Relaxed structures from a DFT study of Zn on Al's site near the interface of amorphous Al2O3 on amorphous InGaZnO4

They can include metastable forms and reference structures, such as a clean host or a free molecule. Learned potentials proposed many of the starting structures, and made any amorphous part.

A periodic cell (Al103Ga40In40O316Zn41, net moment 1 μB), relaxed in HSE06:
540
Lattice="11 11 0 -11 11 0 0 0 25.6374" pbc="T T T"
O -3.42 9.45 0.222
O 7.725 9.662 0.226
O 0.241 9.902 0.223
O 0.306 20.913 0.233
Ga -2.72 3.74 0.303
Ga -2.661 14.733 0.292
O 5.494 6.955 0.371
In 2.524 3.872 0.492
In 2.591 14.956 0.483
O -5.3 7.186 0.632
Zn 6.889 11.291 0.635
Zn -4.077 11.213 0.653
Zn -7.445 11.521 0.667
Zn 3.545 11.54 0.651
O -2.056 5.316 1.083
In -0.085 6.109 1.146
In 3.457 7.418 1.079
In -7.413 7.515 1.062
O 1.327 7.706 1.135
In -1.599 9.055 1.065
Ga -5.411 16.135 1.076
O -2 16.311 1.057
Ga 5.689 16.308 1.076
In -0.037 17.134 1.128
O 1.409 18.702 1.114
In -1.549 20.106 1.068
O -5.207 14.163 1.184
O 5.851 14.239 1.178
O 3.838 16.397 1.29
O 3.746 5.296 1.386
O -1.957 2.67 1.625
Zn -0.057 2.873 1.641
O -7.643 9.793 1.585
O 3.321 9.796 1.555
O 3.056 13.212 1.623
O -1.909 13.669 1.613
Zn 0.004 13.877 1.611
O 0.37 0.956 1.735
O 0.391 11.94 1.72
O -7.952 13.162 1.653
Zn -9.518 9.621 1.831
Zn 1.451 9.676 1.81
O 0.867 4.459 2.204
O 0.921 15.471 2.178
O -5.183 11.25 2.324
O 5.778 11.299 2.301
O -1.343 7.511 2.532
O -2.19 10.547 2.494
O -1.325 18.52 2.508
O 8.852 10.523 2.601
Ga -5.192 13.06 2.589
Ga 5.807 13.11 2.568
O -4.639 16.571 2.798
O -4.622 5.568 2.868
Zn -2.558 16.782 2.897
Zn -2.566 5.781 2.95
O 4.332 7.686 3.005
O -6.693 7.694 3.075
Ga -0.625 11.282 3.088
Ga 10.409 11.281 3.135
In 4.292 9.884 3.407
Ga 2.851 13.016 3.422
Zn -2.157 2.838 3.538
O 0.416 9.715 3.491
In -6.716 9.863 3.471
Ga -8.146 12.999 3.451
Zn -2.14 13.845 3.52
O 0.45 20.705 3.503
O 1.106 6.714 3.71
O 1.085 17.706 3.709
O -3.823 13.026 3.813
O 7.154 13.031 3.827
Ga -0.227 7.959 3.944
O -6.39 13.649 3.891
O 4.601 13.665 3.882
Ga -0.241 18.957 3.944
Ga 1.366 4.868 3.966
Zn -5.998 15.666 3.973
Zn 5.008 15.668 3.994
Ga 1.361 15.862 3.96
In -3.604 10.891 4.149
O -8.079 11.329 4.148
O 2.916 11.337 4.099
In 7.405 10.894 4.16
O -1.714 15.549 4.244
O -1.707 4.531 4.276
Zn 2.931 7.106 4.255
In -4.98 7.322 4.301
In 6.022 7.328 4.289
Zn 2.899 18.102 4.27
O 1.669 3.004 4.379
O -4.964 9.378 4.429
O 6.035 9.38 4.369
O 1.644 13.995 4.356
O -0.859 1.459 4.522
O -0.881 12.445 4.487
O 3.227 5.176 4.571
O 3.22 16.167 4.569
O -3.104 6.893 5.023
Zn 1.641 10.165 5.021
O -3.107 17.904 5.008
O -8.007 8.809 5.14
O 3.014 8.821 5.097
Zn -9.368 10.151 5.056
O -2.242 10.066 5.522
Ga -5.294 13.399 5.519
Ga 5.703 13.389 5.507
O -4.822 15.201 5.511
O 6.179 15.19 5.539
O 8.747 10.079 5.572
Zn 0.132 2.956 5.68
O -0.369 8.099 5.737
Zn 0.14 13.947 5.675
O -0.37 19.102 5.736
O 0.86 4.905 5.882
O 6.567 11.86 5.95
O 0.859 15.9 5.881
In -2.752 16.01 5.947
In -2.754 5.001 5.97
O -4.417 11.876 5.95
O -5.938 6.825 6.134
O 5.057 6.837 6.114
In 2.791 4.027 6.373
In 2.793 15.03 6.374
In -1.214 11.532 6.5
In 9.792 11.538 6.535
In -2.337 8.221 6.577
O -6.857 13.316 6.594
O 4.138 13.316 6.587
In -2.333 19.225 6.588
Zn 0.287 6.537 6.718
O -10.158 10.729 6.741
O 0.842 10.727 6.716
Zn 0.289 17.537 6.714
In -7.117 8.287 6.947
In 3.876 8.3 6.928
O -1.259 13.593 7.039
O -1.261 2.602 7.064
Zn -8.255 11.933 7.123
Zn 2.745 11.934 7.119
O 1.497 2.533 7.196
O 1.497 13.532 7.192
O -6.837 10.386 7.307
O 4.155 10.389 7.3
Zn -5.363 5.389 7.398
O -1.598 6.304 7.378
Zn -5.365 16.396 7.383
O -1.603 17.3 7.366
O 1.743 7.698 7.606
O 1.738 18.689 7.62
In -4.621 10.814 7.678
In 6.386 10.814 7.684
O -3.563 4.437 7.802
O -3.934 8.81 7.815
O 7.057 8.805 7.814
O -3.565 15.429 7.774
Ga 0.83 9.309 7.923
Ga 0.829 20.302 7.937
O 3.993 4.493 8.001
O 3.989 15.491 8.005
O -2.553 11.419 8.159
O 8.443 11.424 8.186
In -2.907 13.555 8.508
In 8.091 13.562 8.53
Ga -6.582 13.717 8.564
Ga 4.417 13.717 8.56
O -0.854 9.061 8.659
O -4.911 12.891 8.662
O 6.086 12.892 8.66
O -0.861 20.05 8.65
In 0.247 3.021 8.822
In 0.248 14.02 8.816
Zn -2.431 5.515 9.025
O -6.793 8.324 9.04
O 4.205 8.322 9.025
Zn -2.442 16.508 9.009
O -7.657 12.164 9.12
O 3.342 12.167 9.119
Ga -7.104 10.218 9.199
Ga 3.893 10.217 9.192
O -5.08 6.111 9.29
O 5.922 6.105 9.276
O -9.015 9.764 9.364
O 1.984 9.768 9.354
O -0.025 1.088 9.549
O -0.024 12.092 9.548
Zn 2.261 7.591 9.577
In 6.299 8.133 9.647
O -1.56 14.79 9.635
Zn 2.259 18.59 9.587
O -1.553 3.797 9.652
In -4.694 8.137 9.651
O -5.29 10.381 9.793
O 5.705 10.38 9.791
O 1.663 3.904 10.027
In -1.623 10.926 9.996
In 9.371 10.941 10.026
O 1.664 14.904 10.021
Zn -9.322 11.513 10.147
Zn 1.678 11.512 10.146
O -2.665 7.063 10.235
Ga -1.005 7.913 10.162
O -2.669 18.052 10.226
Ga -1.012 18.905 10.15
Ga 4.703 5.294 10.37
O 0.493 6.928 10.403
O -6.488 14.438 10.376
O 4.517 14.438 10.376
Ga 4.705 16.296 10.384
O 0.488 17.927 10.408
Zn -4.854 12.237 10.561
Zn 6.136 12.242 10.558
O -2.903 12.499 10.597
O 8.088 12.515 10.61
O 3.224 6.428 10.768
O 3.223 17.43 10.778
Ga 2.864 3.031 11.197
Ga 2.867 14.029 11.19
O -1.248 9.378 11.326
O -1.255 20.369 11.317
In 1.19 5.331 11.619
In 1.195 16.329 11.614
O -8.817 12.421 11.723
O 2.179 12.425 11.719
In -1.807 13.845 11.742
In -1.804 2.857 11.751
O -7.61 9.366 11.868
O 3.39 9.359 11.858
O -5.555 5.936 12.043
O 5.447 5.931 12.03
Zn -3.452 6.281 11.983
Ga -6.77 7.522 11.995
Ga 4.229 7.517 11.987
O -5.1 8.486 11.966
O 5.899 8.482 11.959
Zn -3.454 17.268 11.974
O -5.735 12.218 12.247
O 5.258 12.212 12.244
O -0.053 3.701 12.279
O -0.06 14.701 12.264
O -2.886 4.526 12.409
Zn -6.001 10.333 12.426
Zn 5 10.326 12.419
O -2.882 15.517 12.408
O 2.842 4.268 12.524
O 2.845 15.265 12.518
O -0.865 1.085 12.789
O -0.865 12.093 12.804
Ga 0.955 1.269 13.072
Ga -1.201 8.944 13.129
Ga 0.957 12.276 13.073
Ga -1.204 19.929 13.115
O -2.695 7.761 13.227
O -2.699 18.748 13.22
Ga 2.294 9.111 13.343
Zn 4.358 4.902 13.443
O 0.55 8.284 13.442
Ga -8.709 9.115 13.351
Zn 4.356 15.898 13.448
O 0.547 19.276 13.438
O 3.276 7.354 13.525
O 3.27 18.359 13.529
O 0.598 5.623 13.661
Ga -5.057 13.04 13.704
Ga 5.947 13.033 13.695
O 0.608 16.611 13.662
Ga -4.308 8.439 13.776
Ga 6.691 8.43 13.77
O -3.207 13.186 13.796
O 7.796 13.185 13.783
O -9.463 10.75 13.934
O 1.555 10.757 13.922
O -5.121 14.842 14.033
O 5.877 14.834 14.031
Al 0.058 14.999 14.047
Al 0.069 4.005 14.068
Al -3.243 4.06 14.07
O -4.749 10.188 14.085
O 6.253 10.179 14.081
Al -3.239 15.058 14.073
O 1.017 2.537 14.347
O 1.02 13.551 14.346
O -1.503 9.936 14.625
O 9.488 9.934 14.6
Al 0.656 6.989 14.672
Al 0.658 17.981 14.667
In -1.689 12.063 14.801
In 9.314 12.067 14.791
O -1.552 3.819 14.85
O -1.547 14.827 14.855
O -3.523 5.582 15.047
O -7.886 9.232 15.126
O 3.128 9.232 15.115
O -3.521 16.575 15.056
O -5.25 7.61 15.23
O 5.754 7.602 15.231
Al -7.347 7.51 15.339
Al 3.658 7.508 15.337
O 4.138 5.699 15.36
O 5.329 12.447 15.377
O -5.679 12.452 15.385
O 4.139 16.702 15.36
O -0.787 7.241 15.634
O -0.793 18.234 15.615
Al -9.05 10.437 15.678
Al 1.968 10.444 15.659
Al -4.811 10.935 15.683
Al 6.195 10.928 15.679
Al -5.16 5.693 15.834
O 1.988 6.779 15.761
O 3.087 14.411 15.849
Al -5.161 16.681 15.835
O 1.985 17.776 15.762
O 3.084 3.407 15.852
Al 1.416 2.53 16.095
O 0.678 4.273 16.106
Al 2.462 5.053 16.099
Al -2.354 6.496 16.064
Al -1.157 8.976 16.095
Al 1.416 13.533 16.095
O 0.682 15.271 16.148
Al 2.466 16.054 16.105
Al -2.353 17.488 16.072
Al -1.165 19.971 16.057
O -3.174 11.322 16.231
O 7.834 11.317 16.223
O -8.753 12.003 16.325
O 2.255 12.007 16.314
O -2.807 8.248 16.371
O 8.199 8.243 16.383
O 0.491 9.665 16.37
Al -6.397 13.76 16.428
Al 4.615 13.767 16.409
O 0.463 20.664 16.391
O -0.465 1.878 16.461
O -0.463 12.877 16.459
Al -1.164 3.579 16.667
Al -1.163 14.578 16.674
O 5.545 9.748 16.804
O -5.462 9.755 16.806
O -5.245 15.097 16.791
O 5.763 15.104 16.78
Al -4.483 8.22 16.937
Al 6.518 8.212 16.94
O -2.06 5.146 17.202
O 8.088 13.809 17.248
O -2.064 16.143 17.215
O -7.029 7.669 17.299
O 3.971 7.669 17.303
O -2.913 13.814 17.254
O -4.336 6.393 17.368
O -4.339 17.385 17.375
Al -3.703 4.323 17.623
Al -3.711 15.324 17.635
O -8.274 10.162 17.701
O 2.746 10.171 17.697
Al -6.807 9.316 17.848
Al -3.094 12.16 17.782
Al 7.913 12.153 17.776
O 2.529 5.216 17.868
Al 4.204 9.313 17.856
O -6.707 12.932 17.941
O 4.316 12.936 17.921
O 2.537 16.219 17.873
O 1.543 2.584 18.07
Al 1.001 9.585 18.075
Al 2.652 12.064 18.139
O 1.546 13.575 18.07
Al 0.982 20.583 18.103
Al -8.368 12.054 18.156
Al 2.737 6.881 18.335
Al 2.74 17.885 18.337
O -0.672 3.519 18.501
O -0.812 9.092 18.524
O -0.672 14.51 18.508
Al -0.108 1.797 18.65
Al 1.164 4.308 18.645
O 1.381 7.956 18.57
O 6.502 11.532 18.649
Al 1.146 15.313 18.614
O 1.377 18.947 18.573
O -0.802 20.098 18.593
O -4.26 8.498 18.717
O 6.726 8.489 18.725
O -4.509 11.553 18.656
O -1.663 11.811 18.749
Al -0.1 12.788 18.651
O -10.124 11.215 18.835
O 0.878 11.193 18.839
O 9.332 11.815 18.761
O 0.131 5.75 18.909
O 0.114 16.753 18.891
Al -3.787 6.787 19.146
Al -1.535 5.053 19.208
Al -1.539 16.051 19.215
Al -3.797 17.782 19.16
O -3.527 4.752 19.329
O -2.048 6.839 19.323
Al -0.298 7.443 19.273
O -3.542 15.746 19.347
O -2.06 17.834 19.337
Al -0.306 18.439 19.287
Al -5.89 12.515 19.481
Al 5.141 12.521 19.457
O -6.444 9.357 19.628
O 4.548 9.358 19.646
Al -1.508 10.296 19.638
Al 9.481 10.309 19.672
Al -4.615 9.977 19.789
Al 6.387 9.965 19.806
O 3.463 6.745 19.944
O -7.661 11.881 19.896
O 3.347 11.912 19.872
O 3.478 17.748 19.942
O 1.908 4.241 20.349
O 1.867 15.255 20.333
O 0.458 1.926 20.449
O -5.035 6.395 20.354
O 5.952 6.397 20.376
O 0.458 12.901 20.447
O 6.008 13.809 20.44
O -2.996 10.175 20.494
O 7.996 10.167 20.523
O -5.056 13.828 20.474
Al -6.142 7.771 20.734
Al 4.84 7.779 20.74
Al -10.024 11.209 20.721
Al 0.983 11.181 20.72
O -8.945 9.757 20.841
Al -4.842 15.638 20.81
Al 6.164 15.628 20.782
O -1.232 4.712 20.938
O 2.108 9.751 20.884
Al -7.253 10.455 20.947
Al 3.773 10.526 20.931
O -5.422 11.364 20.883
O 5.573 11.368 20.871
O -1.236 15.71 20.944
O 0.107 7.489 21
Al 2.96 16.475 21.038
O 0.112 18.466 21.011
Al 2.947 5.495 21.072
O -0.543 10.344 21.067
O -0.555 21.393 21.095
O -4.796 8.798 21.446
Al 1.307 3.007 21.479
O 6.193 8.796 21.46
Al 1.307 13.999 21.455
O 4.38 15.566 21.613
O 4.384 4.649 21.729
Al 0.042 5.789 21.796
Al 1.668 8.157 21.789
Al -4.414 12.673 21.814
Al 6.611 12.675 21.808
Al 0.086 16.761 21.799
Al 1.663 19.174 21.767
O -7.377 8.274 21.991
O 3.63 8.122 22.058
Al -3.405 9.627 22.12
O 1.85 17.285 22.142
O 1.796 6.269 22.153
Al 7.59 9.615 22.159
O -2.752 13.349 22.238
O 8.273 13.355 22.244
O -3.81 4.854 22.298
O -3.828 15.851 22.332
Al -2.123 4.198 22.39
Al -2.126 15.208 22.395
O -9.989 11.476 22.531
O 0.986 11.461 22.527
O -8.302 13.469 22.509
O 2.686 13.459 22.491
O 0.427 3.969 22.634
O 0.453 14.966 22.62
O 3.853 10.975 22.722
O -7.132 10.937 22.75
Al -0.398 10.231 22.859
Al -6.857 14.376 22.941
Al 4.139 14.369 22.896
Al -0.388 21.246 22.876
O -1.947 9.072 22.974
O 9.076 9.079 22.987
O -3.999 11.111 23.001
O 6.999 11.132 22.996
O -1.22 5.94 23.078
O -5.401 13.387 23.133
O 5.606 13.404 23.107
O -1.142 16.91 23.101
O 0.752 8.848 23.274
Al -8.524 11.86 23.302
Al 2.45 11.86 23.296
O 0.777 19.864 23.268
O -5.969 6.458 23.569
Al -6.85 7.923 23.616
Al -4.43 5.758 23.697
Al -1.73 7.461 23.747
Al 4.143 7.979 23.715
Al -5.644 10.834 23.716
Al 5.336 10.891 23.71
Al -1.676 18.447 23.742
Al -2.315 12.703 23.847
Al -4.37 16.731 23.788
O 5.013 6.428 23.877
Al 8.697 12.721 23.86
O -3.333 18.073 24.109
O -1.685 3.545 24.205
O -3.423 7.157 24.176
O -5.627 9.131 24.23
O 5.267 9.227 24.218
O -1.019 11.517 24.158
O 10.012 11.551 24.18
O -1.691 14.529 24.184
Al 0.092 3.929 24.324
Al 0.098 14.93 24.307
O -6.935 14.476 24.706
O 4.059 14.502 24.66
O 2.774 8.009 24.783
O 2.843 19.055 24.756
Al 1.001 8.386 25.012
O 2.126 11.529 24.952
O -8.849 11.556 24.961
Al -5.272 13.621 25.017
Al 5.711 13.687 25.006
Al 1.057 19.396 25.003
O -4.33 4.612 25.087
O -4.306 15.516 25.114
O 0.985 5.127 25.225
O -0.759 7.652 25.221
Al -4.442 8.213 25.178
Zn 6.648 8.298 25.208
O -5.801 11.795 25.213
O 5.178 11.87 25.202
O -3.489 12.925 25.182
O 7.495 12.998 25.157
O 1.014 16.111 25.211
O -0.699 18.665 25.219
O 0.544 13.557 25.319
O 0.589 2.582 25.355
Al 0.444 0.743 25.501
Al 0.416 11.734 25.477
